DFT results

Se on Si's site next to Sn on Si's site in diamond cubic Si (Fd-3m) (charge 0, atom: Se with 3 Si at 2.53 Å and 1 Sn at 2.70 Å, part of the defect) was studied in HSE06 ΔSCF on r2SCAN geometries (remark: such values missed their lab check, which had only other elements; one k-point can split like atoms by about 0.3 eV; less sure, as charge may have moved towards the hole), where its core-level Se 3d binding-energy shift (relative to Se on Si's site at charge 0) equals -0.14 eV.
Within r2SCAN+rVV10//rev-vdW-DF2, the reaction Hf(HN(CH3)2)(N(CH3)2)N* → Hf(N(CH3)2)N* + HN(CH3)2* on Hf/N-terminated HfN(100) (remark: the same calculation in rev-vdW-DF2 missed its lab check; the program warned about an electronic state) is found to have an activation barrier from the adsorbed reactant of 0.59 eV.
Within r2SCAN+rVV10, t-phase ZrO2 (P42/nmc) with 6.25% Lu (cation-site basis) and 1.56% compensating O vacancies (O-site basis) (unstressed, disorder represented by a single Zr30Lu2O63 quasirandom cell) is found to have a mean Born effective charge of Lu of 3.96 e, a mean Born effective charge of Zr of 5.42 e and a mean Born effective charge of O of -2.71 e.
the reaction CH3C(CH2)(CH3)NH2* → CH3C(CH)(CH3)NH2* + H* on Ru(0001) was studied in harmonic transition-state theory on r2SCAN+rVV10//rev-vdW-DF2 (remark: the same calculation in rev-vdW-DF2 missed its lab check on barriers), where its log10 of the forward rate constant in s⁻¹ (200 °C) equals 10.3, its log10 of the forward rate constant in s⁻¹ (300 °C) equals 10.9, its log10 of the forward rate constant in s⁻¹ (400 °C) equals 11.2 and its log10 of the backward rate constant in s⁻¹ (300 °C, per site at unit coverages) equals 6.3.
Within r2SCAN+rVV10, wz-ZnO with a cation-site Ca concentration of 8.33% (unstressed single-domain crystal, disorder represented by a single Zn44Ca4O48 quasirandom cell) (remark: not checked against measurements) is found to have a piezoelectric constant e33 of 1.50 C/m², a piezoelectric constant e31 of -0.66 C/m², a piezoelectric constant e15 of -0.50 C/m² and a piezoelectric constant e31,f of a clamped film of -1.60 C/m².
SiH2F(a) → SiH2(a) + F(a) on the W(110) facet was studied in harmonic transition-state theory on optB88-vdW//rev-vdW-DF2 (remark: the same calculation in rev-vdW-DF2 missed its lab check on barriers), where its log10 of the forward rate constant in s⁻¹ (200 °C) equals 5.7, its log10 of the forward rate constant in s⁻¹ (300 °C) equals 7.0, its log10 of the forward rate constant in s⁻¹ (400 °C) equals 7.9 and its log10 of the backward rate constant in s⁻¹ (300 °C, per site at unit coverages) equals 8.1.
Within r²SCAN, an intact O2 molecule in the interstitial space of amorphous In–Ga–Zn oxide (In/Ga/Zn = 4/2/3) (at a site beside a void where it rests at charge 0 as a triplet O2 molecule, with O bonded to Zn at 2.35 Å, and O bonded to Zn at 2.41 Å, Fermi level at the conduction band minimum, against O2 gas) (remark: a learned potential made the glass; not checked against measurements, and a related check on crystals missed; without dispersion; one site in one model; in a larger cell the conduction band may take its electrons) is found to have a formation energy (charge -2) of 1.19 eV.
P on Si's site next to a vacancy of N in beta-Si3N4 (P63/m) (charge -1, spin 1/2, on the N site with 3 Si at a mean 1.74 Å, about C1 symmetry, nucleus: N with 3 Si at 1.72 to 1.81 Å, 3.3 Å from the atom with the most spin) was studied in HSE06 (remark: this charge is never the stable one), where its principal ¹⁴N hyperfine value (smallest in size) equals 29.9 MHz, its principal ¹⁴N hyperfine value (middle in size) equals 30.3 MHz, its principal ¹⁴N hyperfine value (largest in size) equals 34.8 MHz and its core-polarization part of the isotropic ¹⁴N hyperfine coupling equals -0.80 MHz.
Within optB88-vdW//r2SCAN+rVV10, BCl3 adsorbed on OH-terminated amorphous SiO2 (4.1 OH nm⁻²) (A = 1.45 nm² per cell) (remark: not checked against measurements; one patch of a glass that a learned potential made; the slab has a lower form) is found to have a molecular adsorption energy (negative if bound) of -0.78 eV.
Within r2SCAN+rVV10 on rescaled PBEsol geometries, the step running along the [1-11] direction on the (110) facet of NiAl (Pm-3m) (one atomic layer in height, derived from (6 5 -1) without reconstruction, steps separated by terraces of width 12.9 Å) (remark: such dipoles came out smaller than the few measured ones) is found to have a step dipole moment per period (positive if it lowers the work function) of 0.276 D.
Within RPBE, a 5-atom Ti cluster on bare TiN(111), ending in Ti (without surface reaction) (remark: the same calculation in r2SCAN+rVV10 missed its lab check; the slab's magnetism may be an artefact) is found to have an energy of the heaped or upright form less the flat-lying form of 1.39 eV.
Within r2SCAN+rVV10, initially bare Si0.5Ge0.5(100), with buckled dimers (p(2×2)), after adsorbing 8.2 F per nm² (1.23 nm² cell) (remark: a rebuilt layer, which a real surface needn't reach; one random arrangement of the alloy) is found to have a number of broken back bonds in the cell of 12.
The jump of one matrix aluminum atom into an adjacent vacant aluminum site in PdAl (P213) (3.01 Å hop along (-0.19, 0.31, 0.5) in fractional coordinates) was studied in r2SCAN + a wind-force scattering model (remark: this method missed its lab check; its sign is often wrong in transition metals), where its electron-wind coefficient K, the wind's effective charge times the resistivity (negative if pushed along the electron flow) (current along the jump) equals -89 μΩ cm.
Within HSE06-D3//r2SCAN+rVV10, CoCp(CO)2 adsorbed on hydroxylated anatase TiO2(001), with 4.7 terminal OH per nm² (adsorbed without dissociation, 0.78/nm²) (remark: not checked against measurements; the real surface's reconstruction is left out) is found to have an adsorption energy (negative if bound) of -0.89 eV.
gaseous CaCl2⁻ (doublet, anion of: calcium dichloride) was studied in ωB97X-D3(BJ), where its Ca-Cl distance (center to ligand) equals 2.532 Å and its Cl-Ca-Cl angle equals 121 degrees.
Within B2GP-PLYP-D3(BJ)//ωB97X-D3(BJ), the gas-phase dissociative ionization e⁻ + AlH2Ph → AlH2 + Ph⁺ + 2 e⁻ (remark: not checked against measurements) is found to have a thermochemical threshold energy at 0 K of 12.18 eV.
Within r2SCAN+rVV10, Au single atom + V_S(top) + V_S(bottom), same column, in free-standing 1H-WS2 monolayer (at the relaxed adatom position) is found to have a Bader charge of Au of -0.19 e, a Hirshfeld moment of Au of 0.04 μB, a net spin moment of 1 μB and a shortest Au-W distance of 2.71 Å.
A Ga atom (bonded to 4 O; 2.86 Å from the defect) at an O vacancy holding one H (charge -1; as H on metal; the missing O was bonded to 2 In and 1 Ga; nearest metals Ga at 1.7 Å, In at 2.3 Å, In at 2.4 Å, Ga at 3.1 Å and In at 3.2 Å) in amorphous In-Ga oxide (In:Ga = 1:1) was studied in r²SCAN (remark: such values missed their lab check; a learned potential made the glass; metals trap two of the electrons, and in HSE06 such forms are almost never as stable as charge +1), where its quadrupole coupling C_Q of ⁷¹Ga equals 20.6 MHz and its field-gradient asymmetry η equals 0.55.
Ti substituting for Si at the asymmetric 82° grain boundary (-1 3 -2)/(-1 0 1) in C54 TiSi2 (lowest arrangement found, 4.97 antisite atoms per nm², with a the shortest axis and c the longest) was studied in LAK + Landauer transport (remark: the same calculation in r2SCAN missed its lab check on pure metals' clean boundaries; includes any change in the boundary's own structure; a lower structure may exist; without spin, though a magnetic state lies lower), where its specific resistance added to the clean boundary's equals 0.29 fΩ m².
a Si dangling bond (backed by two Si and one O) with added SH near the interface of HfO2 on Si(001) (0.5 Å deep in Si, interface 1, top HfO2/Si(001) interface) was studied in HISS (remark: one site in one model; the site was built around H, so may be tight; a lower structure may be missing; the passivant also bonds to other atoms; not checked against measurements), where its passivation reaction energy (negative if exothermic) exchanging atoms with orthorhombic S8 and H2 molecules (Fermi level at mid-gap of Si) equals -1.75 eV and its passivation reaction energy (negative if exothermic) from H2S, releasing 1/2 H2 (Fermi level at mid-gap of Si) equals -1.25 eV.
the reaction cyclo[CH2CH2CH2CHCHCH]* → chd* + H* on Si-terminated TiSi(210) (axes b < c < a) (chd: 1,3-cyclohexadiene) was studied in optB88-vdW//rev-vdW-DF2 (remark: not checked against measurements), where its reaction energy (each species adsorbed separately) equals 0.30 eV.
The Ga_Al defect in sapphire (Al2O3) (global-minimum configuration found for each charge state) was studied in HSE06 (remark: the supercell may bias an open shell's anisotropy; not checked against measurements), where its lowest principal value of the elastic dipole (positive if it expands the crystal) (charge +1, Fermi level at the valence band top) equals 4.8 eV, its middle principal value of the elastic dipole (positive if it expands the crystal) (charge +1, Fermi level at the valence band top) equals 5.8 eV and its highest principal value of the elastic dipole (positive if it expands the crystal) (charge +1, Fermi level at the valence band top) equals 11.0 eV.
Within rev-vdW-DF2, CH2CHCCH on the Al-terminated (110) surface of Al3Ta (remark: this method missed its lab check) is found to have an adsorption energy (negative if bound) of -2.15 eV and a formation energy (against CH4(g) and H2(g)) of 4.75 eV.
substitutional magnesium at the Hf site in the 180° polarization domain wall lying on (010) in Pca2_1 Hf0.5Zr0.5O2 (Pbca-like wall with tetragonal mode reversed and polar layers in registry, layered cation order along c, q = -2, defect at (0, 0, 0) in the nonpolar parent cell, one defect per 53 Å² of wall) was studied in HSE06 on r2SCAN+rVV10 geometries (remark: not checked against measurements; uncorrected for its images' field, which can attract the wall), where its binding energy to the wall (positive if they attract) equals 0.041 eV and its size of its energy difference between the two domains equals 0.001 eV.
Al on W's site in free-standing monolayer 2H-WSe2 was studied in rev-vdW-DF2 (remark: not checked against measurements), where its formation energy when neutral (from fcc Al and bcc W) equals 2.46 eV.
The reaction In* + 3 HCOOH(g) → In vacancy holding 3 H + In(HCOO)3(g) at a top In atom (originally bonded to 5 O) on clean In2O3(111), bixbyite (D5_3) structure (surface area of 1.78 nm² per cell) was studied in RPBE//r2SCAN+rVV10 (remark: r2SCAN+rVV10 missed its lab check on which materials etch; the last uptake includes an O atom's return to its site), where its overall reaction energy per atom removed equals -0.71 eV.
An In atom (bonded to 5 O; 3.77 Å from the defect) at an O vacancy holding one H (charge +1; as H on metal; the missing O was bonded to 3 In and 1 Ga; nearest metals Ga at 2.1 Å, In at 2.2 Å, In at 2.3 Å, In at 2.6 Å and Zn at 3.6 Å) in amorphous In-Ga-Zn-O (In:Ga:Zn = 3:2:1) was studied in HSE06 on r2SCAN geometries (remark: such values missed their lab check, which had only other elements; a learned potential made the glass), where its quadrupole coupling C_Q of ¹¹⁵In equals -240 MHz.
An O atom (bonded to 2 In and 2 Zn; 3.73 Å from the defect) at an O vacancy (charge 0; the missing O was bonded to 3 In and 1 Zn; nearest metals In at 1.8 Å, In at 2.0 Å, Zn at 2.1 Å, In at 2.6 Å and Ga at 3.3 Å) in amorphous In-Ga-Zn oxide (In:Ga:Zn = 2:1:1) was studied in r²SCAN (remark: such values missed their lab check; a learned potential made the glass), where its quadrupole coupling C_Q of ¹⁷O equals -1.62 MHz and its field-gradient asymmetry η equals 0.51.
Within DD-RSH-CAM, the Re_Zn defect in ZnInGaO4 (R3m) (remark: this charge state isn't settled) is found to have a distance from the Re atom to its nearest neighbour, O (charge +2) of 1.86 Å and a displacement of the Re atom from the lattice site (charge +2) of 0.19 Å.
Within PBE0-D3(BJ), the gas-phase reaction Zn(OMe)2 + H2O → Zn(OH)(OMe) + MeOH (remark: not checked against measurements; the saddle lies below the separated products; the reactants first form a complex; the barrier from the reactants' complex may be much higher) is found to have an activation enthalpy at 298 K (one step, from separated reactants) of -28.4 kJ/mol and an activation entropy at 298 K and 1 bar (one step, from separated reactants) of -148 J/(mol K).
Within r2SCAN+rVV10, polar orthorhombic (Pca21) ZrO2 with Sc on 12.5% of the cation sites and Nb on 12.5% of the cation sites (stress-free, one quasi-random Zr24Sc4Nb4O64 cell, uniform polarization reversal with oxygen crossing the cation planes, through Pbcm) is found to have a mean travel of the anions relative to the cations of 0.694 Å and an effective charge of an anion over its travel of -2.01 e.
Within r2SCAN+rVV10//rev-vdW-DF2, the reaction Al(acac)(CH3)2* → Al(acac)(CH3)* + CH3* on Rh(111) (acac: acetylacetonate) (remark: the same calculation in rev-vdW-DF2 missed its lab check; a bond is so stretched that an adsorbate may be little more than its pieces; the slab's lower magnetic state isn't used) is found to have an activation barrier from the adsorbed reactant of 0.01 eV.